Calculations on the gas-phase reaction TaI5 + H2 → TaHI4 + HI with r2SCAN-D4//PBE0-D3(BJ) (remark: not checked against measurements; the saddle lies below the separated products) yield an enthalpy of activation at 298 K (one step, relative to separated reactants) of 82.2 kJ/mol.
Calculations on O interstitial in amorphous InGaZnO4 (cooling rate 270 K/ps) (at a site where it rests at charge 0 as a peroxide ion, with O bonded to Zn at 1.94 Å, Zn at 1.98 Å, and O bonded to Zn at 1.93 Å, In at 2.15 Å, Fermi level at the conduction band minimum, against ½O2) with HISS (remark: a learned potential made the glass; not checked against measurements, and a related check on crystals missed; a single hole may be bound too weakly; one site in one model) yield a defect formation energy, q = -1 of -0.16 eV.
With r2SCAN+rVV10//rev-vdW-DF2, we obtain for the reaction SiF* → F* + Si* on Si-terminated NbSi2(10-12) (remark: the same calculation in rev-vdW-DF2 missed its lab check; the surface itself rearranges) an activation barrier relative to the adsorbed reactant of 1.30 eV.
Calculations on polar orthorhombic (Pca21) ZrO2 with uncompensated vacancies on 3.12% of the O sites ((111) film at 0% biaxial strain, Zr32O62 cell, single domain, axis 1 the long one and 3 along the polarization as counted from fluorite) with r2SCAN+rVV10 (remark: not checked against measurements) yield an e33 piezoelectric coefficient of -2.02 C/m², an e31 piezoelectric coefficient of -1.48 C/m², an e32 piezoelectric coefficient of -1.84 C/m², an e15 piezoelectric coefficient of -0.23 C/m² and an e24 piezoelectric coefficient of 0.71 C/m².
Calculations on the gas-phase dissociation Y(EtCp)3 → Y(EtCp)2 + EtCp with B2GP-PLYP-D3(BJ)//ωB97X-D3(BJ) (remark: not checked against measurements) yield a bond dissociation energy at 0 K of 4.26 eV.
Calculations on an isolated neutral N–Zr atom pair (lowest-energy electronic solution found, head-on encounter, energy as ECM) with scalar-relativistic r2SCAN (remark: not checked against measurements; r2SCAN's free Zr atom has a configuration that isn't the lowest in CCSD(T)) yield a r_min at 1 eV of 1.298 Å, a r_min at 3 eV of 1.260 Å, a r_min at 10 eV of 1.166 Å, a r_min at 30 eV of 1.024 Å and a r_min at 100 eV of 0.825 Å.
With B2GP-PLYP-D3(BJ)//ωB97X-D3(BJ), we obtain for the gas-phase ion-pair formation e⁻ + Nb(vinyl)F4 → Nb(vinyl)F3⁺ (rearranged) + F⁻ + e⁻ (remark: not checked against measurements) a thermochemical reaction threshold ΔE(0 K) of 9.36 eV.
With HISS, we obtain for a Cr-for-In substitution (Cr_In) in bixbyite In2O3 (In sublattice position coordinated by 6 O atoms, mean separation 2.18 Å, total spin magnetization 2 μB (charge state +1), 3 μB (charge state 0), metastable state of the +1 defect) (remark: such values missed their lab check) a FWHM at 0 K of the luminescence from electron capture by a centre of charge +1 of 0.59 eV.
Calculations on the reaction [C4H10O3P]* + HfCl4 → Cl* + [C4H10O3P]HfCl3* at a full inhibitor layer of butylphosphonic acid (bound by BuPO3H2 → PC4H10O3* + ½ H2; 5.4 per nm²) on clean Cu(111) (surface cell area 1.48 nm², p = 10 Pa) with transition-state theory on r2SCAN+rVV10 (remark: not checked against measurements; a higher saddle may lie on the way; an inhibitor lifts off the surface, over an unknown barrier; from a constrained structure, not a true saddle; includes a rearrangement of the surface; the product can fall back, so it assumes a further step that takes 1 s; the top may be a constrained point on the way into the layer; with estimated vibrations) yield a log10 of the net rate per site in s⁻¹ at 150 °C, ignoring competing reactions of -11.6, a log10 of the net rate per site in s⁻¹ at 250 °C, ignoring competing reactions of -11.9 and a log10 of the net rate per site in s⁻¹ at 350 °C, ignoring competing reactions of -12.0.
Calculations on migration of the Si interstitial in α-Al2O3 (path: the lowest for long-range travel, charge +4) with HSE06 (remark: depends on the cell's size; not checked against measurements) yield a migration energy of 2.83 eV.
With B3LYP-D4/C-PCM, we obtain for the first intermediate in the aqueous oxidation of the Si-Sn bond of SiH2(OH)-SnH3 (a cluster model of SiGeSn) by HO2⁻ (3 further explicit waters, etchant at 1 mol/L, multistep oxidation; at this point: adduct) a d(Si–Sn) for the bond to the leaving group of 2.633 Å.
With ωB97X-D3(BJ), we obtain for gaseous HfBr4⁺ (doublet, cation of: hafnium tetrabromide) a Hirshfeld charge on Hf of 0.68 e, an algebraically smallest Hirshfeld charge of an individual bromine atom of -0.01 e, a most positive Hirshfeld charge on a single Br atom of 0.17 e, an unpaired spin population on hafnium from Hirshfeld analysis of -0.01, a lowest Hirshfeld spin population (Nα − Nβ) on one Br atom of 0.00 and a highest Br Hirshfeld spin population of 0.50.